DFT results

We ran the RPA on parting layers (on PBEsol's orbitals, with r²SCAN+rVV10's spacing and relaxation) on TiS3 (space group P21/m) and found that its exfoliation energy by the RPA is 19.6 meV/Å². We ran r2SCAN on an YSF(150) slab (space group Cmcm, #63) and found that its surface energy is 0.56 J/m². We ran r2SCAN on a dilute O solute in Zr2AlC MAX phase (space group P63/mmc) and found that its heat of solution of O on C's site is -5.42 eV, its heat of solution of O on C's site at saturation is 0.37 eV and its change of volume by one atom of O on C's site is -5.1 Å³. We ran r²SCAN+rVV10 on wurtz-stannite CdCu$_{2}$SiSe$_{4}$ and found that its flatness of the equilibrium shape is 1.44, its share of the equilibrium shape on its main form of face is 42 %, its mean surface energy of the equilibrium shape is 0.451 J/m² and its formation energy of a 5 nm particle is -0.371 eV per atom. We ran r2SCAN on a CrAs(10-11) slab (space group P6$_{3}$/mmc, #194) and found that its surface energy is 1.40 J/m². We ran HSE06, as a correction to r²SCAN+rVV10 on a Mg$_{2}$TeSe(11-20) slab (space group R3m, #160) and found that its ionisation energy by HSE06 at the most stable face is 6.06 eV and its electron affinity by HSE06 is 3.32 eV. We ran r²SCAN+U on CdFe$_{2}$O$_{9}$P$_{2}$ (space group Pnma, #62) and found that its net magnetic moment is 0.00 μB per atom. When RbAgZrS3 (space group P21/m) is calculated with HSE06, the calculated band gap is 1.68 eV. When a Hf$_{4}$N$_{3}$(10-11) slab (space group R3m, #160) is calculated with the study of adsorption in HSE06 (starting from r²SCAN's structures), the adsorption energy of H by HSE06 is -1.52 eV. When a Heusler GaNbNi$_{2}$(110) slab (space group Fm-3m, #225) (ISPIN = 1) is calculated with r²SCAN+rVV10, the surface energy is 2.29 J/m². We ran r2SCAN on Zn$_{8}$Ni$_{4}$La (space group I4/mmm, #139) and found that its shear modulus is 36 GPa and its Young's modulus is 97 GPa. We ran r²SCAN+rVV10 on HgCuAgSiSe$_{4}$ (space group I-4, #82) and found that its bulk modulus is 64 GPa.